DFT results

hydroxylated α-Al2O3(1-102), with 4.1 terminal OH and 4.1 bridging OH per nm², O atom (bonded to H and C; donating an H bond to O) of intact adsorbed acetylacetone (enol), coverage 0.82 per nm² | PBEsol ΔSCF on r2SCAN+rVV10 geometries (remark: not checked against measurements; at best metastable, as a reacted form is lower) | ΔE_B(O 1s) relative to O bonded to H and C in the free Hacac molecule -0.54 eV
near-interfacial V_O in an amorphous La₂O₃/HfO₂ bilayer, both layers amorphous, 4.1 Å from interface 2 in a-HfO₂, coordinated by 3 Hf | DFT-r2SCAN (remark: one site in one model; a nearby site is lower; a lower state of another sort isn't counted; a lower structure may be missing; the same calculation in HSE06 missed its lab check) | effective Hubbard correlation energy U of the defect at charge +1 0.32 eV
a regular Si-Si bond with added NH near the interface of SiO2 on Si(001), 0.2 Å into the amorphous SiO2 from interface 2 | DFT-r2SCAN (remark: one site in one model; one charge is only metastable; a lower structure may be missing; the same calculation in HSE06 missed its lab check) | (+2/+1) charge transition level above the Si VBM -0.26 eV | (+2/0) charge transition level above the Si VBM -0.82 eV | (+1/0) charge transition level above the Si VBM -1.37 eV
magnesia, scandium replacing magnesium neighboring a magnesium vacancy defect (Sc_Mg–v_Mg), charge -1, atom: Sc with 6 O at 2.03 to 2.19 Å, part of the defect | PBEsol ΔSCF on r2SCAN geometries (remark: such values missed their lab check, which had only other elements) | ΔE_B(Sc 2p) relative to Sc_Mg (q = +1) -0.91 eV
organosilicate glass (SiCOH) with CH2 as a quarter of its bridges (modelled as Si32C16O48H32), reaction Si-C + H2S → Si-SH + H-C of one molecule with one Si-C bond, at one 1.87 Å bond picked for a low transition state, with the attacked Si bonded to 2 O and 2 C, and the leaving C to 2 H and 2 Si at angles of 109°, 110° and 111° to the bond, in the product | r2SCAN+rVV10 (remark: the glass is a bond-switching model) | interatomic distance from the attacked Si center to the leaving-group C 3.97 Å | r(Si_attacked–S_molecule) 2.14 Å | distance d(S–H) between the molecule's S and the H being transferred 2.71 Å | r(leaving C···transferred H) 1.09 Å
bare GaN(10-10), surface N atom (bonded to 3 Ga, and to B of the adsorbate; level with the adsorbate-free surface's top heavy atom) beside reacted B2H6 (rearranged), coverage 1.01 per nm² | r2SCAN+rVV10 (remark: other products may be lower) | smallest bonded N–Ga distance 1.91 Å | length of the longest nitrogen–gallium bond 1.94 Å | N–B bond length to the adsorbate 1.52 Å
antipolar orthorhombic (Pbca) ZrO2 with Mg on 3.12% of the cation sites and Nb on 6.25% of the cation sites, stress-free, one quasi-random Zr29Nb2MgO64 cell | r2SCAN+rVV10 (remark: not checked against measurements) | min(a_pc, b_pc, c_pc) 5.016 Å | pseudocubic lattice parameter b_pc, with a_pc ≤ b_pc ≤ c_pc 5.072 Å | longest pseudocubic lattice parameter 5.246 Å
gas-phase reaction Hf(OMe)3(OtBu) → Hf(OMe)3 + OtBu | a collision-limit estimate on r2SCAN-D4//PBE0-D3(BJ) (remark: not checked against measurements) | log10 of the upper limit to the high-pressure-limit rate constant (s⁻¹) at 200 °C -31.8 | log10 of the upper limit to the high-pressure-limit rate constant (s⁻¹) at 300 °C -22.7 | log10 of the upper limit to the high-pressure-limit rate constant (s⁻¹) at 400 °C -16.2
2H-molybdenum(IV) sulfide, phosphorus replacing sulfur neighboring rhenium replacing molybdenum (P_S–Re_Mo), 2H polytype, at the measured lattice, charge 0, atom: P with 1 Re at 2.42 Å, 2 Mo at 2.44 Å and 2 S at 3.13 Å, part of the defect | DFT-r2SCAN | P Bader charge q (ground state) -0.30 e
amorphous In-Ga-Zn-O (In:Ga:Zn = 2:3:1), Ga atom (neighbours O at 1.89, 1.91, 1.94, 2.00 and 2.01 Å; nearest metal In at 3.11 Å), quenched structure 6, no defects | DFT-r2SCAN (remark: not checked against measurements; a learned potential made the glass) | Ga 1s binding energy shift without final-state effects, relative to the Ga average in the defect-free film -0.06 eV
m-zirconium oxide, chlorine replacing oxygen neighboring nitrogen replacing oxygen (Cl_O–N_O), charge -1, spin 1/2, on the O site with 4 Zr at a mean 2.21 Å and the O site with 3 Zr at a mean 2.09 Å, about C1 symmetry, nucleus: Cl with 3 Zr at 2.42 to 2.63 Å, 2 O at 2.63 to 2.69 Å and 1 N at 2.70 Å, part of the defect, 2.42 Å from the atom with the most spin | DFT-HSE06 (remark: the isotropic part lacks core polarization; in a test radical the isotropic part was over 25% off the all-electron value) | ³⁵Cl HFC tensor principal component (smallest in magnitude) -2.41 MHz | principal component of A(³⁵Cl) with the second-largest magnitude -3.04 MHz | largest-magnitude principal component of A(³⁵Cl) -3.91 MHz
amorphous SiO₂ surface with 1.4 free OH/nm², etch step (*O)3Si(OH) + HF(g) + NH3(g) → (*O)2SiF(OH) + *OH + NH3(g) (HF breaking the Si-O back bond, with NH3 as the proton's relay), scission of the 1.66 Å bond at the Si with starting Si-O bonds of 1.62, 1.63, 1.65 and 1.66 Å, in-plane cell area 1.45 nm² | HSE06-D3(BJ)//r2SCAN+rVV10 with a ωB97M-V cluster correction (remark: not checked against measurements; one patch of a glass that a learned potential made; one site of one small amorphous model; other bonds change too; the surface is metastable, as it has a lower form) | energy of the separated products relative to the separated reactants -2.01 eV | energy required to desorb the volatile reaction product 0.68 eV
the aqueous cleavage of the Si-O bond of Si(OH)3-OGe(OH)3 (a cluster model of SiGe's oxide) by H3PO4 with H3O⁺, 3 further explicit waters, etchant at 1 mol/L, its parts already together, associative path | LC-ωPBE-D3(BJ)/SMD//B3LYP-D4 (remark: this method missed its lab check) | Gibbs free energy of the reactant complex relative to the separated reactants at 25 °C 19.9 kJ mol⁻¹ | Gibbs energy change from the separated reactants to the first intermediate (adduct) at 25 °C 46.0 kJ mol⁻¹ | TS2 free energy referenced to the free reactants (H-transfer step, T = 25 °C) 55.4 kJ mol⁻¹ | Gibbs energy ΔG of the 2nd intermediate (addition complex) relative to the infinitely separated reactants at 25 °C 55.4 kJ mol⁻¹ | relative Gibbs energy of the post-reaction complex (25 °C, separated reactants as zero) 25.1 kJ mol⁻¹
(0001)-oriented AlN with three-quarters of a monolayer of fluorine atoms, referenced to the topmost aluminum layer, O atom (bonded to 2 H, and to Al of the surface; donating 2 H bonds to F) of intact adsorbed H2O, coverage = 1.00/nm2 | PBEsol ΔSCF on r2SCAN+rVV10 geometries (remark: its lab check passed, but had no case like this; the slab has an unscreened polarization field; the slab's own field lowers the top's lines by roughly 0.55 eV against the substrate's; a bond of the surface opens) | E_B(O 1s) (adsorbate-free surface E_vac = 0, calibrated to one experimental line) 540.39 eV
P on S's site in free-standing monolayer WS2 (2H) under 2% biaxial tension | rev-vdW-DF2 (remark: a lower bound, as the guest's own compounds aren't counted; not checked against measurements) | formation energy in the neutral charge state in the W-rich limit, with P referenced to black P 0.66 eV | formation energy in the neutral charge state in the S-rich limit, with P referenced to black P 1.88 eV
amorphous ternary oxide containing gallium and zinc in a mole ratio of 1 to 1, Zn atom (bonded to 5 O; to 4 O without the defect; 2.50 Å from the defect) at interstitial H (charge +1; as a hydroxyl; nearest metals Zn at 2.5 Å, Ga at 2.5 Å, Zn at 2.5 Å, Zn at 2.6 Å and Ga at 2.8 Å) | LAK on r2SCAN geometries (remark: such values missed their lab check; a learned potential made the glass; includes a lasting rearrangement of the glass) | zinc-67 quadrupolar coupling C_Q -15.3 MHz
AlH(CH₃)* → Al(CH₃)* + H* on D0₂₃-ZrAl₃(110), Al-terminated | RPBE//rev-vdW-DF2 | reaction barrier measured from the adsorbed reactant 0.24 eV
first intermediate in the aqueous cleavage of the Si-Si bond of SiH(OH)2-SiH3 (a cluster model of silicon) by HF with H3O⁺, 3 further explicit waters, etchant at 1 mol/L, its parts already together, associative path; at this point: adduct | B3LYP-D4/C-PCM | r(Si–Si_leaving) 2.359 Å | Si–F bond distance (new bond) 1.758 Å | angle of the new bond relative to the bond to the leaving group 92 deg
•Al≡N3 dangling bond with an added Cl, near the interface of Si₃N₄ on polar-face Al₀.₂₅Ga₀.₇₅N, 0.7 Å into Al₀.₂₅Ga₀.₇₅N from its metal-face (0001) plane, which forms interface 1 with Si₃N₄ | DFT-r2SCAN (remark: one site in one model; shallow levels aren't counted; a lower structure may be missing) | charge state stable throughout the band gap of Al₀.₂₅Ga₀.₇₅N 0.00 e
Nb₂O₅ with an amorphous structure, reaction Nb-O + H2 → Nb-H + H-O of one molecule with one Nb-O bond, product of attack on a representative 1.86 Å Nb–O bond, attacked Nb initially coordinated by 6 O, leaving O by 2 Nb at 145° to that bond | r2SCAN+rVV10 (remark: a learned potential made the glass; other bonds change too; reducing the cations instead may be far more favourable; the attacked bond doesn't fully break) | interatomic distance from the attacked Nb center to the leaving-group O 2.19 Å | Nb–H distance (attacked atom to the molecule's attacking atom) 1.85 Å | d(H_attacking–H_transferred) 2.26 Å | r(leaving O···transferred H) 0.99 Å
hafnium orthosilicate (space group I4₁/amd), lanthanum replacing hafnium neighboring yttrium replacing hafnium (La_Hf–Y_Hf), charge 0, spin 1, about C1 symmetry, nucleus: Si with 4 O at 1.60 to 1.62 Å, 6.25 Å from the atom with the most spin | r2SCAN on HSE06 geometries (remark: the defect's images may have set the spin's place) | net spin within the atom's Voronoi cell -0.015 electrons
reaction Ru(Me-amd)2(CO)2* → Ru(Me-amd)(CO)2* + Me-amd* on Ru(0001) precovered with 5.0 CH3 per nm², 1.59 nm² cell, Me-amd: N,N'-dimethylacetamidinate | optB88-vdW//rev-vdW-DF2 (remark: the same calculation in rev-vdW-DF2 missed its lab check on clean surfaces' barriers; the clean surface was searched harder than the layer; DFT didn't follow the whole path; it binds differently on the clean surface) | transition-state energy relative to that on the clean surface, both referenced to the gas phase 2.47 eV
the gas-phase oxidative addition Rh(hfac)(CO) + CH4 → RhH(hfac)(CH3)(CO), hfac: hexafluoroacetylacetonate | PBE0-D3(BJ)//ωB97X-D3(BJ) (remark: the same calculation in ωB97M-V missed its lab check on transition metals' reaction enthalpies; a species has a lower, rearranged form) | Δ_rH(298 K) -41.2 kJ mol⁻¹
reaction AlH(Cp)* → AlH* + (Cp)* on Al/Cu-terminated η2-CuAl(001) (axes b < c < a) | rev-vdW-DF2 | Al–C distance in the transition state, breaking bond 2.55 Å | magnitude of the TS imaginary frequency with the slab atoms held fixed 40 1/cm | Bader charge on the adsorbate in the transition state (net) -0.75 e | ZPE difference between transition state and initial state -0.04 eV